First-principles data

With PET-OMat-S (machine-learned potential), we obtain for La₃LuCo₄Sn₂ [Amm2, no. 38] (under an applied pressure of 3 GPa) an atomic volume of 20.7 Å3/atom.

With GGA-PBEsol, we obtain for Sr₂CoWO₆ [Fm3̄m, no. 225] (+1.6% biaxial strain parallel to (001)) a theoretical density of 6.903 g/cm3, a ⟨dNN⟩ of 2.101 Å, a smallest first-neighbour distance of strontium of 2.783 Å, a distance from strontium to the furthest atom in its first coordination sphere of 2.824 Å and a perpendicular strain ε⊥ along the (001) normal of -1.400 %.

Calculations on Ti₂HfMoC₄ [C2/m, no. 12] with r2SCAN+D3(BJ) yield a ΔHf of -0.83 eV/atom.

Calculations on MoNi₅ [P6̄2m, no. 189] (under an applied pressure of 10 GPa) with GGA-PBEsol yield an atomic volume of 10.7 Å3/atom.

With r²SCAN, we obtain for ordered Hf₀.₅Ti₀.₅VSi₂ [Pmmm, no. 47] a D(E) averaged from about 0.2 eV below to about 0.2 eV above EF of 0.614 states/eV per atom.

Calculations on C₆H₁₈Si₂Te [C2/c, no. 15] with r2SCAN+rVV10 yield a me* of 0.74 mₑ.

With BEEF-vdW, we obtain for Ti₄C₂PSe [P6̄m2, no. 187] a D(E) averaged from about 0.2 eV below to about 0.2 eV above EF of 0.427 states/eV per atom.

Calculations on ordered Mg₀.₇₅Zn₀.₂₅Se₀.₂₅Te₀.₇₅ [P3m1, no. 156] with HSE yield a threshold energy for strong absorption (10 per micrometer) of 3.684 eV, a reflectance R at λ = 589 nm of 18.42 %, a RI at 589 nm of 2.504, an optical constant k at λ = 589 nm of 0.000, a RI at 193 nm of 2.118 and an optical constant k at λ = 193 nm of 2.220.

Calculations on Mo₃Co₄Sn₂ [P3̄m1, no. 164] with HSE yield a net spin moment of 0.85 μB/atom.

With r²SCAN, we obtain for a nanosheet of YI₃ (at the lattice parameters of NpI₃) a me* of 0.65 mₑ.

With rVV10, we obtain for C2Cl4N3P [Cmcm] (-3% uniaxial strain along [001], other dimensions held) (remark: doubtful) a me* of 2.91 mₑ.

With GGA-PBEsol, we obtain for Hf₅Os₄Co [P4/mmm, no. 123] (-3% biaxial strain parallel to (001)) an average in-plane stress (tensile positive) of -11.07 GPa.